{"compound": "Y2AlN3", "space_group": "Immm", "method": "PBEsol", "polycrystalline shear modulus in the Voigt-Reuss-Hill approximation [GPa]": 101.9, "Young's modulus (Voigt–Reuss–Hill average) [GPa]": 257.1}
{"compound": "YAgTi2O6", "space_group": "Pmn21", "method": "SevenNet-0 (machine-learned potential)", "polycrystalline shear modulus in the Voigt-Reuss-Hill approximation [GPa]": 49.22, "Young's modulus (Voigt–Reuss–Hill average) [GPa]": 132.2, "ν (Hill average)": 0.343, "polycrystalline longitudinal sound velocity [km s⁻¹]": 6.072, "S-wave velocity of the polycrystalline material [km s⁻¹]": 2.969, "Debye temperature derived from elastic moduli [K]": 439.2}
{"compound": "cubic CsSnI3", "method": "PBEsol", "polycrystalline shear modulus in the Voigt-Reuss-Hill approximation [GPa]": 8.29, "Young's modulus (Voigt–Reuss–Hill average) [GPa]": 21.58, "elastic stiffness c11 [GPa]": 44.93, "elastic stiffness c12 [GPa]": 4.81, "elastic stiffness c44 [GPa]": 4.14}
{"compound": "Al3P2Sb", "space_group": "P3m1", "method": "PBEsol", "polycrystalline shear modulus in the Voigt-Reuss-Hill approximation [GPa]": 37.24, "Young's modulus (Voigt–Reuss–Hill average) [GPa]": 95.15, "elastic stiffness c11 [GPa]": 126.1, "elastic stiffness c12 [GPa]": 45.31, "elastic stiffness c13 [GPa]": 39.22, "elastic stiffness c33 [GPa]": 142.9}